{"compound": "Ru interstitial in a-Y2O3", "system": "charge 0 e, most stable site in each amorphous cell, cell-averaged", "method": "DFT (r2SCAN)", "remark": "a learned potential made the glass", "q_Bader(Ru) [e]": 0.08, "M_tot [μB]": 0.0}
{"compound": "clean Ru(0001) surface", "system": "surface Ru atom (bonded to 9 Ru, and to C and Hf of the adsorbate; 0.1 Å above the adsorbate-free surface's top heavy atom) beside intact adsorbed HfCp2Cl2, coverage 0.99 × 10¹⁴ cm⁻²", "method": "r2SCAN on r2SCAN+rVV10 geometries", "remark": "partly dissociated, with a bond stretched by over 18%", "Q_Bader of Ru (ground state) [e]": 0.02, "Bader charge of Ru with the core hole (hole charge included) [e]": -0.26}